Calculated properties

With SevenNet-0 (machine-learned potential), we obtain for the (100) surface of K3PtO2 (P42/mnm) (slab thickness = 9.4 Å) an E_surf of 0.35 J m-2.

With DFT (LDA), we obtain for the (001) surface of rutile zinc(II) fluoride (P42/mnm) (slab thickness = 7.8 Å) an E_surf of 1.20 J m-2.

With PET-OMAD-S (machine-learned potential), we obtain for the (001) surface of Ti3CN2 (I4/mmm) (slab thickness = 6.4 Å) an E_surf of 1.32 J m-2.

Calculations on the (11-20) surface of InAlPAs (R3m) (slab thickness = 10.3 Å) with revPBE (remark: doubtful: it includes the strain energy of another functional's geometry) yield an E_surf of 0.45 J m-2.

Calculations on the (100) surface of Si2CGe (Pmn21) (slab thickness = 6.8 Å) with DFT-PBE (remark: doubtful: it includes the strain energy of another functional's geometry) yield an E_surf of 1.09 J m-2.

Calculations on the (10-10) surface of delafossite silver chromium dioxide (R-3m) (slab thickness = 4.4 Å) with PET-OMat-S (machine-learned potential) (remark: not the ground state) yield an E_surf of 1.90 J m-2.

With DFT-PBE, we obtain for the (110) surface of MgLiSn (F-43m) (6.7 Å film) (remark: doubtful: it includes the strain energy of another functional's geometry) an E_surf of 0.54 J m-2.

With DFT-PBE, we obtain for the (110) surface of zinc-blende aluminum monophosphide (F-43m) (slab thickness = 7.8 Å) an E_surf of 0.88 J m-2.

With PET-OMAD-S+D3(BJ) (machine-learned potential), we obtain for the (110) surface of sodium sulfhydrate (P21/m) (slab thickness = 8.7 Å) an E_surf of 0.35 J m-2.

Calculations on the (11-20) surface of TiClF (P63/mmc) (6.1 Å film) with SevenNet-0 (machine-learned potential) yield an E_surf of -0.12 J m-2.

With LAK, we obtain for the (110) surface of B1 magnesium monoxide (slab thickness = 4.5 Å) (remark: doubtful: it includes the strain energy of another functional's geometry) an E_surf of 2.60 J m-2. As measured, MgO (Fm-3m) has a mean surface energy of 1.2 J/m² (298 K).

Calculations on the (110) surface of NbZrCN (P4/mmm) (slab thickness = 9.0 Å) with DFT-PBE (remark: doubtful: it includes the strain energy of another functional's geometry) yield an E_surf of 1.35 J m-2.

With PET-MAD-S 1.6 (machine-learned potential), we obtain for the (100) surface of Cd3Se2S (Imm2) (slab thickness = 4.3 Å) an E_surf of 0.33 J m-2.

With PET-OMat-S+D3(BJ) (machine-learned potential), we obtain for the (11-20) surface of NaSbTe2 (R-3m) (slab thickness = 10.9 Å) an E_surf of 0.57 J m-2.

With rigid-ion Morse (force field), we obtain for the (001) surface of Mg2ZnO3 (C2/m) (slab thickness = 5.7 Å) an E_surf of 1.56 J m-2.

With DFT (r2SCAN), we obtain for the (10-10) surface of hexagonal gallium mononitride (slab thickness = 8.3 Å) (remark: doubtful: it includes the strain energy of another functional's geometry) an E_surf of 1.86 J m-2.

Calculations on the (100) surface of Y3Au2 (P4/mbm) (8.0 Å film) with DFT (r2SCAN) (remark: doubtful: it includes the strain energy of another functional's geometry) yield an E_surf of 1.28 J m-2.

With PET-OMat-S (machine-learned potential), we obtain for the (110) surface of PtNiZn2 (Pmmm) (6.4 Å film) an E_surf of 1.28 J m-2.

With DFT-PBEsol, we obtain for the (100) surface of SnSiO4 (Pmn21) (7.4 Å film) an E_surf of 1.64 J m-2.

Calculations on the (100) surface of MgW (Cmmm) (slab thickness = 10.1 Å) with DFT (LDA) (remark: doubtful: it includes the strain energy of another functional's geometry) yield an E_surf of 2.20 J m-2.

With DFT (r2SCAN), we obtain for the (110) surface of half-Heusler NiMnSb (F-43m) (slab thickness = 6.2 Å) (remark: doubtful: it includes the strain energy of another functional's geometry) an E_surf of 1.31 J m-2.

Calculations on the (110) surface of AlSb (F-43m) (4.4 Å film) with DFT-PBE yield an E_surf of 0.45 J m-2.

Calculations on the (100) surface of HfZrS4 (I-4m2) (slab thickness = 10.1 Å) with DFT (r2SCAN) yield an E_surf of 0.34 J m-2.

With DFT (r2SCAN), we obtain for the (110) surface of chalcopyrite CdSnAs2 (I-42d) (6.5 Å film) an E_surf of 0.59 J m-2.

Calculations on the (110) surface of chalcopyrite MgSiP2 (I-42d) (12.2 Å film) with DFT (r2SCAN) yield an E_surf of 0.90 J m-2.

Calculations on the (10-10) surface of ScInGa2O6 (P-3m1) (11.5 Å film) with DFT-PBE (remark: doubtful: it includes the strain energy of another functional's geometry) yield an E_surf of 0.89 J m-2.

Calculations on the (010) surface of Ca2AgZn (Amm2) (slab thickness = 6.1 Å) with DFT-PBEsol yield an E_surf of 0.75 J m-2.

With DFT (LDA), we obtain for the (110) surface of CaC2-type lanthanum carbide (slab thickness = 11.2 Å) (remark: doubtful: it includes the strain energy of another functional's geometry) an E_surf of 0.77 J m-2.

Calculations on the (11-20) surface of Mo3CrN4 (P-6m2) (slab thickness = 5.6 Å) with DFT-PBE (remark: doubtful) yield an E_surf of 2.14 J m-2.

Calculations on the (010) surface of Sc4AlInN6 (C2/m) (slab thickness = 14.0 Å) with CHGNet 0.3.0 (machine-learned potential) yield an E_surf of 1.25 J m-2.

Calculations on the (001) surface of Cu2Ni3Sn2 (C2/m) (slab thickness = 4.8 Å) with DFT-PBE yield an E_surf of 1.11 J m-2.

With PET-MAD-S 1.6 (machine-learned potential), we obtain for the (110) surface of silicon(IV) oxide (C2221) (slab thickness = 13.1 Å) an E_surf of 1.83 J m-2. Experimentally, SiO2 (amorphous) has a mean surface energy of 0.259 J/m² (296 K, surface in air, HF solution calorimetry).